Compound, Case, Method, Remark, Result
alpha-quartz SiO2, "pair made of an O self-interstitial and Zr incorporated on the Si sublattice, charge 0, C1 symmetry, atom: the defect's O, with 1 O and 1 Zr as neighbours", r²SCAN, -, bond angle O-O-Zr 73 degrees
monoclinic P21/c HfO2 doped with 6.25% Si on the cation sites, "Hf30Si2O64 SQS supercell, one configuration, matched to the polar phase's (111) plane at +3% biaxial strain, own lowest-energy orientation", r2SCAN+rVV10, not checked against measurements, shortest edge of the pseudocubic cell 4.958 Å; middle edge of the pseudocubic cell 5.164 Å; longest edge of the pseudocubic cell 5.250 Å